DFT results

orthorhombic SrMg7Zn5 [Imm2, orthorhombic]; DFT (r2SCAN); enthalpy of formation -0.13 eV/atom
orthorhombic La2FeC4 [Ibam, orthorhombic]; DFT (r2SCAN); largest sphere-integrated spin magnetic moment 1.99 Bohr magnetons
tetragonal CsSnF5 [P4/mmm, tetragonal]; DFT (r2SCAN); r2SCAN band gap without spin-orbit coupling 5.66 eV
cubic TaMnRhGa [F-43m, cubic]; DFT (r2SCAN); G-modulus 121 GPa; tensile modulus 311 GPa; Poisson ratio (ν) 0.28; ρ_calc 12.2 g cm⁻³; modulus of hydrostatic compression 238 GPa; A^U 0.06
pyrochlore holmium stannate; DFT (r2SCAN); G-modulus 105 GPa; tensile modulus 267 GPa; Poisson ratio (ν) 0.27; ρ_calc 8.13 g cm⁻³; modulus of hydrostatic compression 191 GPa; A^U 0.03
rhombohedral Ca7In10 [R-3m, rhombohedral]; DFT (r2SCAN); imaginary part of the interband dielectric function at 3 eV 11; imaginary part of the interband dielectric function at 5 eV 4.4
monoclinic BaLaReN4 [P21/m, monoclinic]; DFT (r2SCAN); cell volume per atom 18.9 Å³ per atom
monoclinic Rb2GaPuCl6 [P21/c, monoclinic]; r2SCAN+U; local magnetic moment on Pu 4.71 Bohr magnetons